A neutral Ga vacancy defect (site 2 of 2) in Ga$_{2}$Li$_{3}$Ag$_{3}$ in P-6m2 (24-atom cell, from the pure elements) was studied in PBE+D3(BJ) (remark: doubtful: it includes the strain energy of another functional's geometry), where its energy of formation equals 1.22 eV.
As-site S in MgCaAsI in Pmm2 (1 in 8) was studied in PBEsol, where its lattice parameter along the a axis equals 4.491 Å, its b equals 4.694 Å, its c equals 6.723 Å, its ⟨d⟩ from the doped site to its 4 NNs equals 2.593 Å and its relative variation of the volume per atom equals -0.973 %.